Compound	Space group	Theory	net spin moment [Bohr magnetons per atom]
MnAl3O6	R3	PBEsol	0.40
Mn3Se2Te	P3m1	PBE	1.57